1. vanadium iridium telluride (V2IrTe6) [C2/m], (010) facet, 4.0-Å-thick slab: PBEsol+DMFT largest lasting moment of a d shell in the paramagnet 1.034 μB, largest instantaneous moment of a d shell 2.136 μB, mass enhancement of the quasiparticles 2.069
2. TaIr intermetallic [Pmma], (001) facet, 9.6-Å-thick slab: r2SCAN+SOC calculated band gap 0.00 eV
3. Be12Pd intermetallic [I4/mmm], nickel atom occupying a palladium lattice site, 1 out of 4: HISS density of states within about 0.4 eV of the Fermi level 0.118 states/eV per atom
4. Sc2Ni2Zn intermetallic [Immm], (010) facet, 5.1-Å-thick slab: r2SCAN mean distance to the nearest neighbour 2.378 Å, distance between the film's outermost nuclei 4.483 Å, shortest distance between two atoms 2.204 Å
5. beryllium zinc sulfide (BeZn4S5) [R3m], (11-20) facet, 5.6-Å-thick slab: r2SCAN+D3(BJ)-ATM ionization potential 6.37 eV
6. hafnium tantalum niobium carbide (Hf3Ta2NbC6) [P3m1], vanadium atom occupying a tantalum lattice site (site 1 of 2), 1 out of 6: HSE06 density of states within about 0.4 eV of the Fermi level 0.205 states/eV per atom
7. SbSeCl [P21/m], neutral selenium monovacancy, periodic cell with 24 atoms: rVV10 mean outward shift of the defect site's first shell of neighbours -0.229 Å, largest shift of a host atom 0.447 Å
8. Mg6LaCu2 [P4/mmm], Mn substituting for Cu, 12.5% Mn: PBEsol net spin moment of the cell 2.893 μB, largest spin moment on one atom 3.330 μB